Simulation summary

## I4MgSn (P-3m1), vacancy: Sn
r2SCAN, with the LDA for the positron results
lifetime of delocalized positrons in the perfect lattice: 308 ps
positron weight inside a 2 Å radius of the tin vacancy centre: 18 %

## AlLa2O6V (C2/m)
r2SCAN, with the LDA for the positron results
lifetime of delocalized positrons in the perfect lattice: 121 ps

## B3FeW3 (Cmcm)
r2SCAN, with the LDA for the positron results
lifetime of delocalized positrons in the perfect lattice: 90 ps

## MgN2OTi2 (I4/mmm)
r2SCAN, with the LDA for the positron results
lifetime of delocalized positrons in the perfect lattice: 120 ps

## LaCoO3 (R-3c)
two-component LDA results
lifetime of delocalized positrons in the perfect lattice: 115 ps